[r²SCAN+rVV10] Fr5PuO6 (C2/m): μ_0M_s = 0.040 T
[r²SCAN+U] NaPuMoO4(SeO4) (I-4): μ_0M_s = 0.37 T